First-principles data

RuNiSi, (001) thin film, roughly 10 angstroms thick, using the ordered phase's crystallographic axes, outermost nickel atoms replaced by iridium
functional: LDA
electron work function: 5.16 eV

ordered ScTa₀.₅Nb₀.₅Ge, (001) thin film, ca. 15 Å thick
functional: r2SCAN
electron work function: 2.52 eV

CaCu₄Zn₄ in I4/m, (101) slab, film 11.4 angstroms in thickness
functional: LDA
electron work function: 4.39 eV

FeCoNi3 in Cmcm, (001) surface, 6.9 Å film
functional: PBEsol
electron work function: 4.82 eV